First-principles data

| formula | space group | case | method | remark | result |
|---|---|---|---|---|---|
| ordered Hf0.25Zr0.75S2 | No. 166 | - | SevenNet-l3i5+D3(BJ) (machine-learned potential) | - | G_VRH 22.20 GPa; aggregate Young's modulus Y (VRH) 56.76 GPa; elastic modulus C11 120.4 GPa; elastic modulus C12 34.40 GPa; elastic modulus C13 15.96 GPa; elastic modulus C33 50.79 GPa |
| ordered MgSn0.5Si0.5N2 | No. 17 | - | DFT (PBEsol) | - | K0 151 GPa |
| Cu1 La1 O3 | No. 14 | neutral lanthanum vacancy, 40-atom simulation cell, with respect to the elemental phases | SevenNet-0+D3(BJ) (machine-learned potential) | - | energy of formation 11.12 eV |
| spinel GeCu2O4 | I41/amd | Ni substituting for Cu, 1 in 8 | DFT-LDA | not the ground state; doubtful: the run may have ended in a false, metastable or unconverged electronic or spin state | total spin magnetic moment of the cell 0.000 μ_B; maximum local spin moment 0.000 μ_B |
| C1 Mo4 N7 Zr4 | No. 6 | - | r2SCAN+SOC | - | density of states within about 0.4 eV of the Fermi energy 0.394 states/eV per atom |
| Nb1 Ru3 Ti2(110) | No. 123 | thickness t = 8.7 Å | SevenNet-l3i5 (machine-learned potential) | - | γ_surf 1.77 J/m² |
| potassium dichloroiodate (KICl2) | No. 15 | neutral chlorine vacancy, 32-atom simulation cell | HSE12 | doubtful | calculated max. energy gap near EF 2.417 eV |
| WFePt2 | I4/mmm | (100) surface, 5.7 Å film | MACE-MPA-0 (machine-learned potential) | - | γ_surf 2.36 J/m² |
| Cu1 Y3 Zn2(101) | No. 123 | thickness t = 13.2 Å | WC | - | density of states within about 0.2 eV of the Fermi energy 0.987 states/eV per atom |
| AuGeAs2 | I-42d | neutral Au vacancy, 32-atom cell, from the pure elements | DFT (r2SCAN) | - | energy of formation 1.08 eV |
| Ag4 Ba3 La1(110) | No. 123 | thickness t = 13.9 Å | DFT (PBEsol) | - | γ_surf 0.55 J/m² |
| Ge3 Zr1 | - | (001)-cut slab, ≈10-Å-thick layer | hybrid DFT (HSE06) | - | calculated band gap Eg 0.00 eV |
| scheelite-type barium molybdate | - | molybdenum-site manganese, on 1 of 4 sublattice sites | DFT (PBEsol) | - | total spin magnetic moment of the cell 1 μ_B; maximum local spin moment 0.720 μ_B |
| Fe3 Sn1(111) | No. 221 | thickness t = 4.3 Å | PBEsol+SOC | - | calculated band gap Eg 0.00 eV |
| Cl2 F1 Rb1 | No. 8 | - | GAM | - | calculated band gap Eg 2.88 eV |
| C6 Cr1 Mo2 Nb1 W2 | No. 8 | - | DFT (r2SCAN) | - | density 10.47 g/cm^3; average distance from each atom to its closest neighbor 2.156 Å; length of lattice vector a 5.819 Å; b-axis lattice constant 5.616 Å; cell parameter along the c axis 7.675 Å; β (conventional cell) 100.9 deg |
| Ba4 Cu1 Ir1 Zn2(11-20) | No. 187 | thickness t = 4.4 Å | DFT (r2SCAN) | - | E_vac − EF 2.39 eV |
| Al1 Cu7 | No. 225 | aluminum-site lead, on 1 of 4 sublattice sites | DFT (r2SCAN) | - | substitution energy 2.14 eV |
| Cl6 Ir1 Mg1 Rb1 | No. 149 | - | DFT (r2SCAN) | - | atomic volume 28.4 Å³/atom |
| ordered Mg0.4Zn0.6Se(100) | No. 119 | thickness t = 8.1 Å | DFT (r2SCAN) | - | ionisation energy 6.21 eV |
| Ca3 Cu1 Rh1 | No. 59 | - | DFT (PBEsol) | doubtful | density of states within about 0.2 eV of the Fermi energy 0.558 states/eV per atom |
| O6 Rh1 Ru1 Sr2 | No. 148 | strontium-site scandium, on 1 of 6 sublattice sites | DFT (PBEsol) | - | length of lattice vector a 5.560 Å; cell parameter along the c axis 13.20 Å; average of the 9 shortest interatomic distances from the doping site 2.473 Å; relative change in mean atomic volume -1.207 % |
| B4 Ga1 P5 | No. 44 | neutral interstitial fluorine, 30-atom simulation cell, with respect to the elemental phases | r2SCAN+D3(BJ) | - | energy of formation 0.68 eV |
| C4 Hf1 Ta4 V1 | No. 10 | carbon-site sulfur (next to 2 Hf, 3 Ta and 1 V), on 1 of 16 sublattice sites | SevenNet-0 (machine-learned potential) | - | substitution energy 0.10 eV |
| Bi3 S1 Sc5 | No. 193 | bismuth-site tungsten, 8.33% W-doped | DFT (r2SCAN) | - | density of states within about 0.4 eV of the Fermi energy 0.663 states/eV per atom |
| Al2 As3 Ga3 N3 Sb1 | No. 157 | - | HSEsol | doubtful: the cells may differ in a second way, such as a distortion that only some of them made, so their differences needn't come from the stated change | calculated band gap Eg 0.00 eV |
| O4 Sn1 V1(100) | No. 109 | thickness t = 9.8 Å | HSE03 | - | calculated band gap Eg 0.00 eV |
| Cd1 Na2 S1 Te1(11-20) | No. 156 | thickness t = 6.8 Å | hybrid DFT (HSE06) | - | electron affinity (EA) 2.83 eV |
| molybdenum(III) oxide (Mo2O3) | - | (10-11)-cut slab, around 10 angstroms thick, outermost oxygen swapped out for sulfur | hybrid DFT (HSE06) | - | E_vac − EF 5.75 eV |
| Mg4HfSnO8 | F-43m | neutral O vacancy (next to 1 Hf and 3 Mg), 28-atom cell | mBJ | - | calculated max. energy gap near EF 2.884 eV; calculated occupied-unoccupied gap 1.571 eV |
| HfTiCr6C4N4 | P-1 | - | hybrid DFT (HSE06) | - | calculated band gap Eg 0.00 eV |
| ordered GeS0.5Se0.5 | No. 26 | isolated sheet, 2L | rev-vdW-DF2 | doubtful | me* 1.68 mₑ |